When [Ce(C₅H₇O₂)(OH)(H₂O)₅]+ in water (dodecahedral, doublet, ligand bound by 2 carbonyl O; ligand, in any protonation state: acetylacetonate) is calculated with ωB97M-V/SMD//B3LYP-D4 with no outer waters, the lowest Wiberg bond order from Ce to the ligand's carbonyl O is 0.35, the highest Wiberg bond order from Ce to the ligand's carbonyl O is 0.39, the cerium–hydroxo Wiberg bond order (WBO) is 0.85, the lowest Ce–O(H2O) WBI is 0.25 and the maximum Ce–OH₂ Wiberg bond index is 0.27.